Simulation summary

The band of the bend of OH bonded to Si (mixed with the Si-O stretch of OH bonded to Si; one mode per cell) at the reacting site before the step O-HfCl3* + H2Se → O-HfCl2(SeH)* + HCl (earlier: HfCl4 binds at O-H and loses Cl as HCl) on hydroxylated α-cristobalite SiO2(101) (single silanols, 4.9 OH/nm²) (1.6 nm² cell) was studied in HSE06-D3(BJ) (remark: not checked against measurements), where its IR intensity per cell with the field normal to the surface equals 53 km/mol.